Simulation summary

Al₃B₅N₈ in Imm2 | rev-vdW-DF2 (remark: doubtful) | hole effective mass (harmonic mean over directions) 1.136 mₑ
Sc₂SeTe₂ in R3m | PBE+D3(BJ) | C13 16.66 GPa | C33 51.93 GPa | C44 14.87 GPa | ν_H 0.248
ZnN₂H₄S in P2₁ | HSE06@PBE | calculated band gap 4.42 eV
ZnAl2O4 spinel in Fd-3m, -2.4% uniaxial strain along [001], other dimensions held | MACE-MPA-0 (machine-learned potential) | strain energy E_s 5.094 meV per atom | uniaxial normal stress (compression negative) -7.054 GPa